First-principles data

PET-OMAD-S (machine-learned potential) run on BaCd₂P₂ (P3̄m1) finished: shear modulus (Hill average) = 32.12 GPa, Young's modulus (Hill average) = 80.54 GPa, elastic constant C11 = 104.3 GPa, elastic constant C12 = 31.55 GPa, elastic constant C13 = 33.34 GPa, elastic constant C33 = 86.87 GPa
PBEsol run on Sr₂Bi (I4/mmm) finished: shear modulus (Hill average) = 19.72 GPa, Young's modulus (Hill average) = 47.68 GPa, elastic constant C11 = 47.65 GPa, elastic constant C12 = 12.72 GPa, elastic constant C13 = 13.82 GPa, elastic constant C33 = 74.48 GPa
PBEsol run on zinc-blende AlP (F-43m), -3% biaxial strain in the (001) plane finished: shear modulus (Hill average) = 44.75 GPa, Young's modulus (Hill average) = 116.5 GPa, energy relative to the unstrained cell = 15.49 meV/atom, mean in-plane stress, positive in tension = -4.172 GPa, Poisson's ratio (Hill average) = 0.302
PET-OMAD-S (machine-learned potential) run on HfNbC₂ (I4₁/amd) finished: shear modulus (Hill average) = 155.6 GPa, Young's modulus (Hill average) = 387.3 GPa, elastic constant C11 = 562.6 GPa, elastic constant C12 = 97.77 GPa, elastic constant C13 = 98.84 GPa, elastic constant C33 = 557.6 GPa